Simulation summary

1. calcium metagermanate(001) slab [C2/c], 10.7-Å-thick slab: LDA (remark: doubtful: it includes the strain energy of another functional's geometry) surface formation energy 0.94 J/m²